Computed values

Formula	System	Functional	Remark	Result
amorphous InGaZnO4 (a-InGaZnO4)	O atom (neighbours Ga at 1.93 Å (which has 3 O), In at 2.18 Å (6 O), In at 2.18 Å (5 O), In at 2.23 Å (4 O); 2.77 Å from the defect) at an O vacancy holding one H (charge 0; as H on metal; the missing O was bonded to 2 In and 1 Ga; nearest metals Ga at 2.1 Å, Ga at 2.3 Å, In at 2.5 Å, In at 2.7 Å and In at 3.4 Å)	r2SCAN	a learned potential made the glass; it may ionize in a larger cell; this form is never the stable one in HSE06	net s spin on the atom (in its PAW sphere) 0.009 electrons; net p spin on the atom (in its PAW sphere) 0.034 electrons
amorphous phase of In-Ga-Zn-O with 4:2:3 cation stoichiometry	O atom (neighbours Ga at 1.83 Å (which has 3 O), Zn at 2.17 Å (4 O), In at 2.21 Å (5 O), In at 2.22 Å (6 O); 3.08 Å from the defect) at an O vacancy (charge +1; the missing O was bonded to 1 In, 1 Ga and 2 Zn; nearest metals Ga at 1.7 Å, Zn at 2.1 Å, Zn at 2.2 Å, In at 2.4 Å and Zn at 3.5 Å)	r2SCAN	a learned potential made the glass; this form is never the stable one in HSE06	net s spin on the atom (in its PAW sphere) 0.003 electrons; net p spin on the atom (in its PAW sphere) 0.056 electrons
amorphous phase of In-Ga-Zn-O with 1:3:6 cation stoichiometry	H atom (neighbours Ga at 1.78 Å (which has 5 O); nearest O at 2.40 and 2.46 Å) with the most spin in its sphere at interstitial H (charge 0; as H on metal; nearest metals Ga at 1.8 Å, Ga at 2.5 Å, Zn at 2.7 Å, Zn at 3.1 Å and Zn at 3.3 Å)	r2SCAN	a learned potential made the glass; this form is never the stable one in HSE06	net s spin on the atom (in its PAW sphere) 0.236 electrons
amorphous phase of In-Ga-Zn-O with 2:1:2 cation stoichiometry	O atom (neighbours Ga at 1.83 Å (which has 3 O), In at 2.22 Å (5 O), In at 2.37 Å (6 O), In at 2.46 Å (6 O); 3.32 Å from the defect) at an O vacancy (charge +1; the missing O was bonded to 1 In and 2 Ga; nearest metals Ga at 1.7 Å, Ga at 1.9 Å, In at 2.6 Å, Ga at 3.1 Å and Zn at 3.4 Å)	r2SCAN	a learned potential made the glass; this form is never the stable one in HSE06	net s spin on the atom (in its PAW sphere) 0.005 electrons; net p spin on the atom (in its PAW sphere) 0.063 electrons
amorphous InGaO_x (In/Ga = 1/2)	In atom (neighbours O at 2.07, 2.14, 2.18, 2.20, 2.32 and 2.52 Å; nearest metal Ga at 3.00 Å; 4.19 Å from the defect) at an O vacancy (charge +1; the missing O was bonded to 1 In and 3 Ga; nearest metals In at 2.0 Å, Ga at 2.1 Å, Ga at 2.2 Å, Ga at 2.4 Å and Ga at 3.1 Å)	r2SCAN	a learned potential made the glass; this form is never the stable one in HSE06	net s spin on the atom (in its PAW sphere) 0.004 electrons; net p spin on the atom (in its PAW sphere) 0.002 electrons; net d spin on the atom (in its PAW sphere) 0.001 electrons
amorphous phase of In-Ga-Zn-O with 3:1:1 cation stoichiometry	In atom (neighbours O at 2.06, 2.07, 2.12, 2.12 and 2.40 Å; nearest metal Ga at 3.17 Å; 3.98 Å from the defect) at an O vacancy holding one H (charge 0; as H on metal; the missing O was bonded to 3 In and 1 Ga; nearest metals Ga at 1.6 Å, In at 2.3 Å, In at 2.5 Å, In at 3.6 Å and Ga at 3.8 Å)	LAK on r²SCAN geometries	a learned potential made the glass; it may ionize in a larger cell; this form is never the stable one in HSE06	net s spin on the atom (in its PAW sphere) 0.004 electrons; net p spin on the atom (in its PAW sphere) 0.002 electrons; net d spin on the atom (in its PAW sphere) 0.000 electrons
amorphous InGaO_x (In/Ga = 1/1)	Ga atom (neighbours O at 1.81, 1.85 and 1.94 Å; nearest metal Ga at 2.97 Å; 1.79 Å from the defect) with the most spin in its sphere at an O vacancy holding two H (charge +1; as H2; the missing O was bonded to 1 In and 2 Ga; nearest metals Ga at 1.8 Å, In at 2.1 Å, Ga at 3.0 Å, Ga at 3.0 Å and Ga at 3.2 Å)	LAK on r²SCAN geometries	a learned potential made the glass; it may ionize in a larger cell; this form is never the stable one in HSE06	net s spin on the atom (in its PAW sphere) 0.099 electrons; net p spin on the atom (in its PAW sphere) 0.091 electrons; net d spin on the atom (in its PAW sphere) 0.003 electrons
amorphous In-Zn oxide (In:Zn = 1:3)	O atom (neighbours Zn at 1.86 Å (which has 4 O), Zn at 1.88 Å (3 O), Zn at 1.94 Å (4 O); 3.07 Å from the defect) at an O vacancy (charge +1; the missing O was bonded to 4 Zn; nearest metals Zn at 1.7 Å, Zn at 2.0 Å, Zn at 2.4 Å, Zn at 2.5 Å and Zn at 3.4 Å)	LAK on r²SCAN geometries	a learned potential made the glass; this form is never the stable one in HSE06	net s spin on the atom (in its PAW sphere) 0.005 electrons; net p spin on the atom (in its PAW sphere) 0.057 electrons
amorphous phase of In-Ga-Zn-O with 3:2:1 cation stoichiometry	Zn atom (neighbours O at 1.93, 1.98, 2.00 and 2.01 Å; nearest metal In at 2.97 Å; 3.75 Å from the defect) at interstitial H (charge 0; as H on metal; nearest metals Zn at 1.7 Å, Ga at 2.5 Å, In at 2.8 Å, Ga at 2.9 Å and In at 2.9 Å)	LAK on r²SCAN geometries	a learned potential made the glass; this form is never the stable one in HSE06	net s spin on the atom (in its PAW sphere) -0.001 electrons; net p spin on the atom (in its PAW sphere) -0.001 electrons; net d spin on the atom (in its PAW sphere) 0.007 electrons
amorphous GaZnO_x (Ga/Zn = 2/1)	O atom (neighbours Ga at 1.87 Å (which has 4 O), Zn at 2.00 Å (4 O), Ga at 2.03 Å (5 O), Zn at 2.04 Å (6 O); 2.36 Å from the defect) at interstitial H (charge 0; as H on metal; nearest metals Zn at 1.7 Å, Ga at 1.9 Å, Ga at 2.6 Å, Zn at 2.8 Å and Ga at 3.4 Å)	HSE06 on r²SCAN geometries	a learned potential made the glass; the structure isn't a minimum in HSE06; this form is never the stable one in HSE06	net s spin on the atom (in its PAW sphere) 0.005 electrons; net p spin on the atom (in its PAW sphere) 0.094 electrons
amorphous phase of In-Ga-Zn-O with 1:4:1 cation stoichiometry	O atom (neighbours Ga at 1.88 Å (which has 5 O), Ga at 1.89 Å (5 O), Ga at 2.02 Å (5 O); H at 2.18 Å; 2.18 Å from the defect) at interstitial H (charge 0; as H on metal; nearest metals Zn at 2.0 Å, Ga at 2.1 Å, Ga at 2.6 Å, Ga at 2.9 Å and Ga at 3.2 Å)	r2SCAN	a learned potential made the glass; this form is never the stable one in HSE06	net s spin on the atom (in its PAW sphere) 0.006 electrons; net p spin on the atom (in its PAW sphere) 0.109 electrons
amorphous GaZnO_x (Ga/Zn = 1/1)	Ga atom (neighbours O at 1.85, 1.91 and 1.92 Å; nearest metal Ga at 2.91 Å; 1.83 Å from the defect) with the most spin in its sphere at an O vacancy (charge +1; the missing O was bonded to 1 Ga and 3 Zn; nearest metals Ga at 1.8 Å, Zn at 2.1 Å, Zn at 2.7 Å, Ga at 2.8 Å and Zn at 3.1 Å)	r2SCAN	a learned potential made the glass; this form is never the stable one in HSE06	net s spin on the atom (in its PAW sphere) 0.149 electrons; net p spin on the atom (in its PAW sphere) 0.125 electrons; net d spin on the atom (in its PAW sphere) 0.005 electrons
amorphous phase of In-Ga-Zn-O with 4:1:1 cation stoichiometry	O atom (neighbours In at 2.08 Å (which has 4 O), In at 2.11 Å (6 O), Zn at 2.11 Å (4 O), In at 2.25 Å (6 O); 2.93 Å from the defect) at an O vacancy holding one H (charge 0; as H on metal; the missing O was bonded to 3 In and 1 Ga; nearest metals In at 1.8 Å, In at 1.9 Å, In at 2.5 Å, In at 3.3 Å and In at 3.4 Å)	LAK on r²SCAN geometries	a learned potential made the glass; it may ionize in a larger cell; this form is never the stable one in HSE06	net s spin on the atom (in its PAW sphere) 0.008 electrons; net p spin on the atom (in its PAW sphere) 0.084 electrons
amorphous phase of In-Ga-Zn-O with 1:1:4 cation stoichiometry	Zn atom (neighbours O at 2.02, 2.03, 2.03 and 2.07 Å; nearest metal Zn at 2.88 Å; 1.96 Å from the defect) at an O vacancy (charge +1; the missing O was bonded to 1 Ga and 2 Zn; nearest metals Ga at 1.8 Å, Zn at 2.0 Å, Zn at 2.3 Å, Zn at 3.1 Å and Zn at 3.1 Å)	HSE06 on r²SCAN geometries	a learned potential made the glass; this form is never the stable one in HSE06	net s spin on the atom (in its PAW sphere) 0.006 electrons; net p spin on the atom (in its PAW sphere) 0.010 electrons; net d spin on the atom (in its PAW sphere) 0.011 electrons
amorphous phase of In-Ga-Zn-O with 2:1:3 cation stoichiometry	Zn atom (neighbours O at 1.92, 1.94 and 2.00 Å; nearest metal Ga at 2.86 Å; 3.33 Å from the defect) at an O vacancy holding one H (charge 0; as H on metal; the missing O was bonded to 1 In and 3 Zn; nearest metals Zn at 1.9 Å, Zn at 2.2 Å, In at 2.2 Å, Zn at 2.4 Å and Zn at 3.2 Å)	r2SCAN	a learned potential made the glass; it may ionize in a larger cell; this form is never the stable one in HSE06	net s spin on the atom (in its PAW sphere) 0.018 electrons; net p spin on the atom (in its PAW sphere) 0.028 electrons; net d spin on the atom (in its PAW sphere) 0.019 electrons
amorphous In-Ga-Zn oxide (In:Ga:Zn = 2:3:1)	In atom (neighbours O at 2.10, 2.12, 2.13, 2.25 and 2.27 Å; nearest metal Ga at 3.09 Å; 4.74 Å from the defect) at an O vacancy (charge +1; the missing O was bonded to 1 In, 1 Ga and 1 Zn; nearest metals In at 1.9 Å, Zn at 2.3 Å, Ga at 2.6 Å, In at 3.0 Å and In at 3.2 Å)	HSE06 on r²SCAN geometries	a learned potential made the glass; this form is never the stable one in HSE06	net s spin on the atom (in its PAW sphere) 0.003 electrons; net p spin on the atom (in its PAW sphere) 0.001 electrons; net d spin on the atom (in its PAW sphere) 0.000 electrons
amorphous In-Ga oxide (In:Ga = 1:5)	In atom (neighbours O at 2.04, 2.06, 2.10, 2.18 and 2.30 Å; nearest metal Ga at 3.25 Å; 5.19 Å from the defect) at an O vacancy (charge +1; the missing O was bonded to 1 In and 2 Ga; nearest metals Ga at 1.5 Å, Ga at 2.0 Å, In at 2.5 Å, Ga at 3.3 Å and Ga at 3.6 Å)	HSE06 on r²SCAN geometries	a learned potential made the glass; this form is never the stable one in HSE06	net s spin on the atom (in its PAW sphere) 0.005 electrons; net p spin on the atom (in its PAW sphere) 0.002 electrons; net d spin on the atom (in its PAW sphere) 0.000 electrons
amorphous In-Ga-Zn oxide (In:Ga:Zn = 2:1:1)	Zn atom (neighbours O at 1.91, 1.97, 1.97 and 2.06 Å; H at 1.80 Å; nearest metal Ga at 2.93 Å; 1.8 Å from the defect) at interstitial H (charge 0; as H on metal; nearest metals Zn at 1.8 Å, Zn at 1.9 Å, In at 2.0 Å, Zn at 2.4 Å and Ga at 3.2 Å)	r2SCAN	a learned potential made the glass; this form is never the stable one in HSE06	net s spin on the atom (in its PAW sphere) -0.006 electrons; net p spin on the atom (in its PAW sphere) -0.007 electrons; net d spin on the atom (in its PAW sphere) 0.066 electrons
amorphous Ga2O3	Ga atom (neighbours O at 1.85, 1.89, 1.95 and 2.32 Å; nearest metal Ga at 2.89 Å; 2.04 Å from the defect) with the most spin in its sphere at an O vacancy holding one H (charge 0; as H on metal; the missing O was bonded to 3 Ga; nearest metals Ga at 1.6 Å, Ga at 2.0 Å, Ga at 2.1 Å, Ga at 3.3 Å and Ga at 3.4 Å)	HSE06 on r²SCAN geometries	a learned potential made the glass; this form is never the stable one in HSE06	net s spin on the atom (in its PAW sphere) 0.095 electrons; net p spin on the atom (in its PAW sphere) 0.085 electrons; net d spin on the atom (in its PAW sphere) 0.014 electrons
amorphous InZnO_x (In/Zn = 2/1)	In atom (neighbours O at 2.13, 2.13, 2.17, 2.21, 2.23 and 2.45 Å; nearest metal In at 3.13 Å; 2.57 Å from the defect) at interstitial H (charge 0; as H on metal; nearest metals Zn at 1.8 Å, Zn at 1.9 Å, Zn at 2.4 Å, In at 2.6 Å and In at 2.9 Å)	LAK on r²SCAN geometries	a learned potential made the glass; the structure isn't a minimum in HSE06; this form is never the stable one in HSE06	net s spin on the atom (in its PAW sphere) -0.002 electrons; net p spin on the atom (in its PAW sphere) -0.001 electrons; net d spin on the atom (in its PAW sphere) 0.001 electrons
amorphous phase of In-Ga-Zn-O with 1:1:2 cation stoichiometry	In atom (neighbours O at 2.07, 2.07 and 2.12 Å; nearest metal Zn at 2.99 Å; 3.38 Å from the defect) with the most spin in its sphere at an O vacancy holding one H (charge 0; as H on metal; the missing O was bonded to 3 In and 1 Zn; nearest metals Zn at 1.9 Å, In at 2.2 Å, In at 2.8 Å, In at 3.4 Å and Zn at 3.8 Å)	HSE06 on r²SCAN geometries	a learned potential made the glass; this form is never the stable one in HSE06	net s spin on the atom (in its PAW sphere) 0.143 electrons; net p spin on the atom (in its PAW sphere) 0.089 electrons; net d spin on the atom (in its PAW sphere) 0.006 electrons
amorphous Ga-Zn oxide (Ga:Zn = 1:5)	Zn atom (neighbours O at 1.94, 1.94 and 1.96 Å; nearest metal Zn at 2.94 Å; 2.03 Å from the defect) at an O vacancy (charge +1; the missing O was bonded to 4 Zn; nearest metals Zn at 1.5 Å, Zn at 2.0 Å, Zn at 2.0 Å, Zn at 2.9 Å and Zn at 3.5 Å)	HSE06 on r²SCAN geometries	a learned potential made the glass; this form is never the stable one in HSE06	net s spin on the atom (in its PAW sphere) 0.023 electrons; net p spin on the atom (in its PAW sphere) 0.030 electrons; net d spin on the atom (in its PAW sphere) 0.007 electrons
amorphous GaZnO_x (Ga/Zn = 5/1)	Ga atom (neighbours O at 1.86, 1.92, 1.92, 2.04 and 2.13 Å; nearest metal Zn at 3.02 Å; 4.85 Å from the defect) at an O vacancy (charge +1; the missing O was bonded to 3 Ga; nearest metals Ga at 1.6 Å, Ga at 2.7 Å, Ga at 2.8 Å, Ga at 3.1 Å and Ga at 3.4 Å)	LAK on r²SCAN geometries	a learned potential made the glass; this form is never the stable one in HSE06	net s spin on the atom (in its PAW sphere) 0.003 electrons; net p spin on the atom (in its PAW sphere) 0.002 electrons; net d spin on the atom (in its PAW sphere) 0.001 electrons
amorphous Ga-Zn oxide (Ga:Zn = 1:2)	O atom (neighbours Ga at 1.85 Å (which has 4 O), Ga at 1.90 Å (3 O), Zn at 1.94 Å (5 O); 3.06 Å from the defect) at an O vacancy (charge +1; the missing O was bonded to 1 Ga and 3 Zn; nearest metals Ga at 2.0 Å, Zn at 2.2 Å, Zn at 2.3 Å, Zn at 2.7 Å and Zn at 3.3 Å)	r2SCAN	a learned potential made the glass; this form is never the stable one in HSE06	net s spin on the atom (in its PAW sphere) 0.007 electrons; net p spin on the atom (in its PAW sphere) 0.045 electrons
amorphous phase of In-Ga-Zn-O with 1:2:1 cation stoichiometry	O atom (neighbours Ga at 1.82 Å (which has 4 O), In at 2.21 Å (4 O), In at 2.24 Å (6 O); 4.9 Å from the defect) at an O vacancy holding one H (charge 0; as H on metal; the missing O was bonded to 1 In and 2 Ga; nearest metals Ga at 1.9 Å, Ga at 1.9 Å, Zn at 3.0 Å, Ga at 3.1 Å and Ga at 3.2 Å)	LAK on r²SCAN geometries	a learned potential made the glass; this form is never the stable one in HSE06	net s spin on the atom (in its PAW sphere) 0.007 electrons; net p spin on the atom (in its PAW sphere) 0.050 electrons
amorphous InZnO_x (In/Zn = 1/1)	Zn atom (neighbours O at 1.94, 1.97, 2.00 and 2.45 Å; H at 1.66 Å; nearest metal Zn at 2.68 Å; 1.66 Å from the defect) at interstitial H (charge 0; as H on metal; nearest metals Zn at 1.7 Å, In at 2.2 Å, Zn at 2.3 Å, In at 2.6 Å and Zn at 2.9 Å)	r2SCAN	a learned potential made the glass; the structure isn't a minimum in HSE06; this form is never the stable one in HSE06	net s spin on the atom (in its PAW sphere) -0.006 electrons; net p spin on the atom (in its PAW sphere) 0.007 electrons; net d spin on the atom (in its PAW sphere) 0.084 electrons
amorphous phase of In-Ga-Zn-O with 5:1:6 cation stoichiometry	In atom (neighbours O at 2.08, 2.13, 2.15, 2.15, 2.26 and 2.37 Å; nearest metal Zn at 3.03 Å; 3.13 Å from the defect) at interstitial H (charge 0; as H on metal; nearest metals Zn at 1.7 Å, In at 2.5 Å, Zn at 3.1 Å, In at 3.1 Å and In at 3.3 Å)	LAK on r²SCAN geometries	a learned potential made the glass; the structure isn't a minimum in HSE06; this form is never the stable one in HSE06	net s spin on the atom (in its PAW sphere) -0.002 electrons; net p spin on the atom (in its PAW sphere) -0.003 electrons; net d spin on the atom (in its PAW sphere) 0.000 electrons
amorphous phase of In-Ga-Zn-O with 1:3:2 cation stoichiometry	Ga atom (neighbours O at 1.89, 1.90 and 1.91 Å; nearest metal Zn at 2.99 Å; 1.64 Å from the defect) with the most spin in its sphere at an O vacancy (charge +1; the missing O was bonded to 1 In, 1 Ga and 2 Zn; nearest metals Ga at 1.6 Å, Zn at 1.9 Å, Zn at 2.3 Å, In at 2.7 Å and Ga at 3.5 Å)	LAK on r²SCAN geometries	a learned potential made the glass; this form is never the stable one in HSE06	net s spin on the atom (in its PAW sphere) 0.145 electrons; net p spin on the atom (in its PAW sphere) 0.118 electrons; net d spin on the atom (in its PAW sphere) 0.003 electrons